Formula; Space group; Case; Theory; Result; measured
Cd3STe2; I-4m2, No. 119; -; PET-OMAD-S (machine-learned potential); "polycrystalline shear modulus in the Voigt-Reuss-Hill approximation 13.93 GPa; Hill-averaged Young's modulus 37.84 GPa; second-order elastic constant C11 69.87 GPa; second-order elastic constant C12 25.94 GPa; second-order elastic constant C13 38.87 GPa; second-order elastic constant C33 54.04 GPa"; -
CuAu-ordered GaInP2; P-4m2, No. 115; -; PET-OMAD-S (machine-learned potential); "polycrystalline shear modulus in the Voigt-Reuss-Hill approximation 34.26 GPa; Hill-averaged Young's modulus 88.49 GPa; second-order elastic constant C11 123.9 GPa; second-order elastic constant C12 31.73 GPa; second-order elastic constant C13 55.30 GPa; second-order elastic constant C33 104.4 GPa"; -
IrRhCu6; P-6m2; -; MACE-MPA-0 (machine-learned potential); "polycrystalline shear modulus in the Voigt-Reuss-Hill approximation 48.82 GPa; Hill-averaged Young's modulus 132.8 GPa; second-order elastic constant C11 228.2 GPa; second-order elastic constant C12 145.7 GPa; second-order elastic constant C13 98.52 GPa; second-order elastic constant C33 274.8 GPa"; -
C; Fd-3m; at 6 GPa; GGA-PBEsol; "polycrystalline shear modulus in the Voigt-Reuss-Hill approximation 538.1 GPa; Hill-averaged Young's modulus 1170 GPa; second-order elastic constant C11 1099 GPa; second-order elastic constant C12 159.2 GPa; second-order elastic constant C44 589.1 GPa"; "C (cubic, Fd-3m) at ambient pressure: C11 1079 GPa (single crystal), C12 125 GPa (single crystal); C (diamond, Fd-3m) at ambient pressure: shear modulus 535 GPa (Voigt-Reuss-Hill average), Young's modulus 1141 GPa (indenter tip), C44 578 GPa (single crystal, 298 K)"
SnSiO4; I-4, No. 82; -; GGA-PBEsol; "polycrystalline shear modulus in the Voigt-Reuss-Hill approximation 12.71 GPa; Hill-averaged Young's modulus 31.34 GPa; second-order elastic constant C11 46.01 GPa; second-order elastic constant C12 -5.88 GPa; second-order elastic constant C13 15.88 GPa"; -
Mg4Se3S; Pm-3m, No. 221; -; GGA-PBEsol; "polycrystalline shear modulus in the Voigt-Reuss-Hill approximation 46.67 GPa; Hill-averaged Young's modulus 114.0 GPa; ω_max(Γ) of the simulation cell 243.0 cm⁻¹; energy relative to the composition-weighted average of MgS and MgSe in their Fm-3m forms 15.82 meV/atom; Poisson's ratio (Voigt–Reuss–Hill average) 0.222; longitudinal sound speed in the polycrystalline material 5.789 km s⁻¹"; -
NbCuRhAl; P4mm; -; PET-OMat-S (machine-learned potential); "polycrystalline shear modulus in the Voigt-Reuss-Hill approximation 79.82 GPa; Hill-averaged Young's modulus 206.5 GPa; second-order elastic constant C11 272.8 GPa; second-order elastic constant C12 95.29 GPa; second-order elastic constant C13 138.9 GPa; second-order elastic constant C33 210.0 GPa"; -
AuCu3-type Pd3Y; -; -; PET-OMAD-S (machine-learned potential); "polycrystalline shear modulus in the Voigt-Reuss-Hill approximation 57.31 GPa; Hill-averaged Young's modulus 150.8 GPa; second-order elastic constant C11 193.0 GPa; second-order elastic constant C12 108.5 GPa; second-order elastic constant C44 70.30 GPa; Poisson's ratio (Voigt–Reuss–Hill average) 0.316"; -
NbTiHf2N4; I-4m2, No. 119; -; SevenNet-l3i5 (machine-learned potential); "polycrystalline shear modulus in the Voigt-Reuss-Hill approximation 103.7 GPa; Hill-averaged Young's modulus 275.8 GPa; second-order elastic constant C11 473.8 GPa; second-order elastic constant C12 196.4 GPa; second-order elastic constant C13 150.6 GPa; second-order elastic constant C33 485.8 GPa"; -
AlWZrC; P63mc, No. 186; -; MACE-MPA-0 (machine-learned potential); "polycrystalline shear modulus in the Voigt-Reuss-Hill approximation 83.84 GPa; Hill-averaged Young's modulus 212.8 GPa; second-order elastic constant C11 262.1 GPa; second-order elastic constant C12 103.0 GPa; second-order elastic constant C13 105.4 GPa; second-order elastic constant C33 233.1 GPa"; -
SnPbTe2; R-3m, No. 166; -; GGA-PBEsol; "polycrystalline shear modulus in the Voigt-Reuss-Hill approximation 29.36 GPa; Hill-averaged Young's modulus 72.59 GPa; second-order elastic constant C11 83.48 GPa; second-order elastic constant C12 18.73 GPa; second-order elastic constant C13 35.06 GPa"; -
Al2SbAs; P-4m2, No. 115; -; PET-OMAD-S (machine-learned potential); "polycrystalline shear modulus in the Voigt-Reuss-Hill approximation 32.73 GPa; Hill-averaged Young's modulus 82.56 GPa; ω_max(Γ) of the simulation cell 362.8 cm⁻¹; energy relative to the composition-weighted average of AlAs and AlSb in their F-43m forms 25.79 meV/atom; Poisson's ratio (Voigt–Reuss–Hill average) 0.261; longitudinal sound speed in the polycrystalline material 5.022 km s⁻¹"; -